1. a-GaZnO (Ga:Zn = 1:5), Zn atom (bonded to 5 O; to 4 O without the defect; 3.55 Å from the defect) at an O vacancy (charge +2; the missing O was bonded to 1 Ga and 3 Zn; nearest metals Zn at 2.3 Å, Zn at 2.4 Å, Ga at 2.7 Å, Zn at 2.7 Å and Zn at 3.2 Å): HSE06 on r2SCAN geometries (remark: such values missed their lab check; a learned potential made the glass; the sign means little, as η is near 1) ⁶⁷Zn C_Q 16.9 MHz